First-principles data

Within r2SCAN meta-GGA, La3PdAg2 (Cmmm, no. 65) is found to have a Fermi-level DOS projected onto La 5d orbitals (per eV per La atom) of 1.09, a Fermi-level DOS projected onto La 4f orbitals (per eV per La atom) of 0.13, a Fermi-level DOS projected onto Pd 4d orbitals (per eV per Pd atom) of 0.19 and a Fermi-level DOS projected onto Ag 4d orbitals (per eV per Ag atom) of 0.071.
Within r2SCAN meta-GGA, YCo3Si2 (P6/mmm, no. 191) is found to have a closest Co–Si contact distance of 2.29 Å and a closest Y–Si contact distance of 2.98 Å.
Within r2SCAN meta-GGA, Ti4RuIr3 (Fmmm) is found to have a titanium electric field gradient (V_zz) of -0.47 ×10²¹ V/m², a quadrupole asymmetry parameter for titanium of 0.53, a modulus of the titanium nuclear quadrupole coupling e²Qq/h of 2.82 MHz, a max. NQR freq. (Ti) of 0.586 MHz, a ruthenium electric field gradient (V_zz) of 6.19 ×10²¹ V/m² and a quadrupole asymmetry parameter for ruthenium of 0.30.
V2WRh9 (R-3m, no. 166) was studied in r2SCAN meta-GGA, where its number of 3d electrons per vanadium atom in filled states equals 3.8, its V 3d-band center vs. E_F (occupied states) equals -2.39 eV, its number of 5d electrons per tungsten atom in filled states equals 4.7, its W 5d-band center vs. E_F (occupied states) equals -3.61 eV, its number of 4d electrons per rhodium atom in filled states equals 8.2 and its Rh 4d-band center vs. E_F (occupied states) equals -3.33 eV.